Calculated properties

Formula & Case & Method & Remark & Energy of the initial state with respect to the neutral site plus free H$_{2}$O [eV] & Energy of the final state with respect to the neutral site plus free H$_{2}$O [eV] \\
\hline
vacant O site near the interface of SiO$_{2}$ on 4H-SiC (0001) and (000-1) & 1.2 Å into the amorphous SiO2 from interface 2, the C face, (000-1), of 4H-SiC against SiO2, total charge 0, reaction: Si-Si + H2O → Si-OH + H-Si & r2SCAN meta-GGA & one path at one site in one model; not checked against measurements & -0.50 & -2.80 \\